compound	symmetry	system	functional	remark	highest-frequency Γ mode without LO–TO splitting [cm-1]
monoclinic Cd6S2Te3Se	Cm	-	PET-MAD-S 1.6 (machine-learned potential)	without LO-TO splitting	261
monoclinic Au3Ag2	C2/m	pressurized to 8 GPa	EAM (force field)	without LO-TO splitting	173
trigonal In6N5As	P31m	-	GFN1-xTB (tight binding)	without LO-TO splitting	432
rhombohedral RbCO3	R-3c	-1.2% equibiaxial strain in (11-20)	DFT (PBEsol)	doubtful: the result may have an error that comes from the set-up or the analysis; without LO-TO splitting	1436